Crystal & Symmetry & System & experiment & Functional & Result \\
\hline
cubic antiperovskite Ni3GaN & - & - & - & GGA-PBEsol & density 8.299 g/cm³; mean distance to the nearest neighbour 2.021 Å; lattice constant a 3.732 Å; mean distance from the Ni site to its 2 nearest neighbours 1.866 Å \\
Sn2ZrTiO6 & No. 99 & - & - & GGA-PBE & density 5.472 g/cm³; mean distance to the nearest neighbour 2.008 Å; lattice constant a 5.576 Å; lattice constant c 4.611 Å; mean distance from the Sn site to its 4 nearest neighbours 2.410 Å \\
Sc3Ga2N5 & No. 139 & - & - & GGA-PBEsol & density 5.387 g/cm³; mean distance to the nearest neighbour 2.165 Å; lattice constant a 3.111 Å; lattice constant c 21.94 Å; mean distance from the Ga site to its 6 nearest neighbours 2.191 Å \\
MgHf2O5 & No. 63 & - & - & GGA-PBE & density 7.126 g/cm³; mean distance to the nearest neighbour 2.023 Å; lattice constant a 3.970 Å; lattice constant b 10.35 Å; lattice constant c 10.47 Å; mean distance from the Hf site to its 6 nearest neighbours 2.098 Å \\
Ga2B3N3Sb2 & Cm & - & - & GGA-PBE & density 5.594 g/cm³; mean distance to the nearest neighbour 1.759 Å; lattice constant a 9.669 Å; lattice constant b 3.216 Å; lattice constant c 8.770 Å; β of the conventional cell 95.39 ° \\
NbWCo4 & No. 216 & +1.5% uniaxial strain parallel to [001] & - & GGA-PBEsol & density 11.86 g/cm³; mean distance to the nearest neighbour 2.447 Å; shortest distance from Co to its first shell of neighbours 2.310 Å; longest distance from Co to its first shell of neighbours 2.345 Å; mean transverse strain -0.504 % \\
CdHg7S6Te2 & P3m1 & - & - & GGA-PBEsol & density 7.406 g/cm³; mean distance to the nearest neighbour 2.573 Å; lattice constant a 4.258 Å; lattice constant c 28.04 Å; mean distance from the Hg site to its 4 nearest neighbours 2.630 Å \\
LuNbO4 & No. 115 & at a pressure of 12 GPa & - & GGA-PBEsol & density 8.951 g/cm³ \\
NaLiTa2O6 & R3 & - & - & GGA-PBE & density 6.931 g/cm³; mean distance to the nearest neighbour 2.001 Å; lattice constant a 5.398 Å; mean distance from the Ta site to its 3 nearest neighbours 1.932 Å \\
BaPbZrNbO6 & No. 25 & - & - & GGA-PBEsol & density 7.429 g/cm³; mean distance to the nearest neighbour 2.169 Å; lattice constant a 5.781 Å; lattice constant b 5.873 Å; lattice constant c 4.112 Å; mean distance from the Nb site to its 5 nearest neighbours 2.018 Å \\
LaYAl2O6 & No. 44 & - & - & GGA-PBEsol & density 5.990 g/cm³; mean distance to the nearest neighbour 1.979 Å; lattice constant a 5.284 Å; lattice constant b 7.464 Å; lattice constant c 5.310 Å; mean distance from the Y site to its 5 nearest neighbours 2.333 Å \\
SnO2 & R32 & - & SnO2 (cassiterite, P42/mnm): density = 6.8 g/cm³ (natural mineral, specific gravity) & GGA-PBE & density 3.091 g/cm³; mean distance to the nearest neighbour 1.962 Å; lattice constant a 9.508 Å; lattice constant c 9.307 Å; mean distance from the Sn site to its 4 nearest neighbours 1.964 Å \\
Mo4S3Se5 & No. 8 & - & - & PBE+D3(BJ) & density 6.434 g/cm³; mean distance to the nearest neighbour 2.450 Å; lattice constant a 25.61 Å; lattice constant b 3.229 Å; lattice constant c 5.586 Å; β of the conventional cell 102.2 ° \\
HfWN2 & P3m1 & - & - & GGA-PBE & density 14.66 g/cm³; mean distance to the nearest neighbour 2.228 Å; lattice constant a 2.949 Å; lattice constant c 23.48 Å; mean distance from the Hf site to its 6 nearest neighbours 2.285 Å \\
In4Al2As3Sb3 & C2 & - & - & r²SCAN & density 5.158 g/cm³; mean distance to the nearest neighbour 2.589 Å; lattice constant a 18.50 Å; lattice constant b 6.205 Å; lattice constant c 6.189 Å; β of the conventional cell 90.54 ° \\
Sn3GePb2 & No. 44 & - & - & GGA-PBE & density 6.337 g/cm³; mean distance to the nearest neighbour 2.852 Å; lattice constant a 4.674 Å; lattice constant b 4.705 Å; lattice constant c 20.10 Å; mean distance from the Pb site to its 4 nearest neighbours 2.912 Å \\
Janus SnSSe & No. 156 & - & - & PBE+D3(BJ) & density 5.288 g/cm³; mean distance to the nearest neighbour 2.643 Å; lattice constant a 3.754 Å; lattice constant c 5.911 Å; mean distance from the Sn site to its 6 nearest neighbours 2.657 Å \\
ilmenite CoTiO3 & - & - & density = 4.986 g/cm³ (X-ray), a = 5.066, c = 13.918 Å (ilmenite type, 298 K, X-ray diffraction) & GGA-PBE & density 4.959 g/cm³; mean distance to the nearest neighbour 1.919 Å; lattice constant a 5.066 Å; lattice constant c 13.99 Å; mean distance from the Co site to its 6 nearest neighbours 2.098 Å \\
Fe2NF & No. 160 & - & - & GGA-PBEsol & density 5.587 g/cm³; mean distance to the nearest neighbour 1.851 Å; lattice constant a 2.964 Å; lattice constant c 16.95 Å; mean distance from the Fe site to its first shell of neighbours 1.772 Å \\
LaScFe4 & No. 216 & +3% uniaxial strain parallel to [001] & - & GGA-PBEsol & density 7.521 g/cm³; mean distance to the nearest neighbour 2.614 Å; shortest distance from Fe to its first shell of neighbours 2.461 Å; longest distance from Fe to its first shell of neighbours 2.545 Å; mean transverse strain -1.031 % \\
Pb4S2SeTe & No. 6 & - & - & r2SCAN+rVV10 & density 7.676 g/cm³; mean distance to the nearest neighbour 2.888 Å; lattice constant a 4.375 Å; lattice constant b 4.335 Å; lattice constant c 12.54 Å; β of the conventional cell 90.19 ° \\
Sr2HfZrO6 & No. 25 & - & - & GGA-PBEsol & density 6.406 g/cm³; mean distance to the nearest neighbour 2.162 Å; lattice constant a 4.106 Å; lattice constant b 8.217 Å; lattice constant c 4.156 Å; mean distance from the Zr site to its 6 nearest neighbours 2.070 Å \\
ZrSO5 & No. 62 & - & - & GGA-PBE & density 2.923 g/cm³; mean distance to the nearest neighbour 1.612 Å; lattice constant a 11.76 Å; lattice constant b 5.603 Å; lattice constant c 7.012 Å; mean distance from the Zr site to its 6 nearest neighbours 2.114 Å \\
PtSnS2Se2 & P3m1 & - & - & PBE+D3(BJ) & density 6.838 g/cm³; mean distance to the nearest neighbour 2.541 Å; lattice constant a 3.695 Å; lattice constant c 11.00 Å; mean distance from the Pt site to its 6 nearest neighbours 2.469 Å \\